We ran r²SCAN on BCuIr [Fdd2] and found that its magnetic moment is 0.00 μB/atom. When B1 BaTe is calculated with r²SCAN, the magnetic moment is 0.00 μB/atom. When NbO₄Sc [I4₁/a] is calculated with r²SCAN, the magnetic moment is 0.00 μB/atom. We ran r2SCAN+rVV10 on Bi2TiO5 [Cmc21] and found that its magnetic moment is 0.00 μB/atom.